DFT results

We ran r²SCAN+rVV10 on polar orthorhombic (Pca21) Hf0.5Zr0.5O2 with Ba on 3.12% of the cation sites and compensating vacancies on 1.56% of the O sites ((001) film at -3% biaxial strain, one quasi-random Zr16Hf15BaO63 cell) and found that its mean Bader net atomic charge on barium is 1.52 e, its mean Bader net atomic charge on hafnium is 2.72 e, its mean Bader net atomic charge on zirconium is 2.68 e and its mean Bader net atomic charge on oxygen is -1.35 e.
When ZrO2 + 3.12 at.% Ba (cation basis), orthorhombic Pbca, antipolar, with 1.56% of O sites empty to balance the dopant charge (clamped to the polar phase's (111) plane at -3% biaxial strain, in its own lowest orientation, one quasi-random Zr31BaO63 cell) is calculated with r²SCAN+rVV10, the mean Bader net atomic charge on barium is 1.53 e, the mean Bader net atomic charge on zirconium is 2.68 e and the mean Bader net atomic charge on oxygen is -1.34 e.